DFT results

We ran HSE06 on a Fe_Al center (site 2 of 3) in WAl5 in P6_322 (substitution level 1/40) (remark: doubtful) and found that its total magnetic moment per cell is 3.636 μB.
When a Pb_Al center (site 1 of 2) in In4Al2P3As3 in P3m1 (substitution level 1/8) is calculated with r2SCAN (remark: doubtful: the moment doesn't fit the electron count, so bands are partly filled on this k-mesh), the total magnetic moment per cell is 0.679 μB and the largest on-site spin moment is 0.079 μB.
We ran r2SCAN on W substituting for Nb in NaBaHfNbO6 in F-43m (1 in 4) (remark: doubtful: two programs disagree under PBEsol) and found that its total magnetic moment per cell is 0.333 μB.
We ran TASK on a N_O center (site 4 of 8) in ordered Hf0.5Ti0.5GeO4 in Cm (substitution level 1/24) and found that its total magnetic moment per cell is 1 μB and its largest on-site spin moment is 0.658 μB.
We ran revTPSS on an Au_Sn center in rhombohedral CdSnO3 (substitution level 1/8) and found that its total magnetic moment per cell is 1 μB and its largest on-site spin moment is 0.336 μB.
When a Cd_Al center (site 6 of 6) in Al2O3 in Pm (substitution level 1/12) is calculated with r2SCAN+rVV10, the total magnetic moment per cell is 1 μB and the largest on-site spin moment is 0.280 μB.
We ran rMS-RPBEl on a W_Mo center in CsVMo2O8 in P-3 (substitution level 1/6) and found that its total magnetic moment per cell is 6 μB and its largest on-site spin moment is 1.734 μB.
We ran r2SCAN+rVV10 on a Br_S center (site 3 of 4) in ordered SnS1.6Se0.4 in P-3m1 (substitution level 1/24) (remark: doubtful: the moment doesn't fit the electron count, so bands are partly filled on this k-mesh) and found that its total magnetic moment per cell is 0.517 μB and its largest on-site spin moment is 0.046 μB.
When a Fe_Cu center in AgCu2PS4 in Pmn2_1 (substitution level 1/8) is calculated with LDA, the total magnetic moment per cell is 3 μB and the largest on-site spin moment is 2.840 μB.
We ran r2SCAN on a Mo_Ta center in TaCo7 in Fm-3m (substitution level 1/4) (remark: doubtful) and found that its total magnetic moment per cell is 38.53 μB.
When a V_Sb[0] center (site 3 of 3) in Ga2B4As3Sb3 in P3m1 (36-atom simulation cell) is calculated with LDA (remark: doubtful), the total magnetic moment per cell is 0.125 μB and the largest on-site spin moment is 0.024 μB.
We ran MS-B86bl on a V_Na[0] center in NaMnO4 in P2_1/c (24-atom simulation cell) and found that its total magnetic moment per cell is 1.001 μB and its largest on-site spin moment is 0.329 μB.